First-principles data

Compound, Case, Method, Remark, TS Ru···N distance (bond cleavage) [Å], TS imaginary mode frequency with a frozen slab (absolute value) [cm^-1], q_Bader(ads) at the TS [e], ZPVE correction to the forward barrier height [eV]
reaction Ru(Me-amd)2(CO)2* → Ru(Me-amd)(CO)2* + Me-amd* on Ru(0001) precovered with 10.1 H per nm², "1.59 nm² cell, Me-amd: N,N'-dimethylacetamidinate", rev-vdW-DF2, the search may have missed a lower arrangement of the layer, 2.89, 99, -0.73, -0.06